1. Sr2Pd4Ge3Si (P-4m2): r2SCAN imaginary part of the dielectric constant due to interband transitions at 0.5 eV 40, imaginary part of the dielectric constant due to interband transitions at 0.75 eV 55, imaginary part of the dielectric constant due to interband transitions at 1 eV 39, imaginary part of the dielectric constant due to interband transitions at 1.25 eV 29, imaginary part of the dielectric constant due to interband transitions at 1.5 eV 20, imaginary part of the dielectric constant due to interband transitions at 2 eV 9.4
2. hexagonal BaPd2Al (P63/mmc): r2SCAN imaginary part of the dielectric constant due to interband transitions at 3 eV 7.6, imaginary part of the dielectric constant due to interband transitions at 5 eV 3.6